Calculated properties

We ran PBEsol+D3(BJ) on CdHg7S6Se2 [P3m1] and found that its theoretical band gap is 0.00 eV.

When AlKMg2Te4 [I-42m] is calculated with HSE06, the theoretical band gap is 2.56 eV.